Simulation summary

Q: What does r2SCAN give for ScAl₃ (space group Pm-3m) (L1₂, equal biaxial tensile strain within (111), zero stress normal to the plane) (remark: past the first instability in r2SCAN)?
A: The interatomic distance of the Al-Al neighbours stretched most by the load at 24% biaxial strain is 3.580 Å and the interatomic distance of the Al-Al neighbours stretched most by the load at 26% biaxial strain is 3.638 Å.